Computed values

* hexagonal Ni2Co3Pd in P-6m2, -1% biaxial strain parallel to (11-20): PET-OMat-S (machine-learned potential) (remark: without LO-TO splitting) highest phonon wavenumber at q = 0 (without LO–TO splitting) 294 cm⁻¹
* monoclinic Ba3La3AlGa2Si3 in C2: PET-OMat-S (machine-learned potential) (remark: without LO-TO splitting) highest phonon wavenumber at q = 0 (without LO–TO splitting) 312 cm⁻¹
* cubic Ca6Mg2N in Fm-3m: LDA (remark: without LO-TO splitting) highest phonon wavenumber at q = 0 (without LO–TO splitting) 339 cm⁻¹
* Zn2SnSiAs4 in I-42m, +1.6% biaxial strain in the (001) plane, other dimensions held: PBEsol (remark: without LO-TO splitting) highest phonon wavenumber at q = 0 (without LO–TO splitting) 383 cm⁻¹
* rhombohedral TiSeHI in R3m: PET-OMat-S+D3(BJ) (machine-learned potential) (remark: without LO-TO splitting) highest phonon wavenumber at q = 0 (without LO–TO splitting) 935 cm⁻¹
* tetragonal RbK2ReO4 in I-4, -0.8% biaxial strain parallel to (001): HSE06 (remark: without LO-TO splitting) highest phonon wavenumber at q = 0 (without LO–TO splitting) 884 cm⁻¹
* cubic HgMg3Se4 in P-43m: PBEsol (remark: without LO-TO splitting) highest phonon wavenumber at q = 0 (without LO–TO splitting) 293 cm⁻¹
* Cd4ZnTe5 in R3m: HSE06 (remark: without LO-TO splitting) highest phonon wavenumber at q = 0 (without LO–TO splitting) 182 cm⁻¹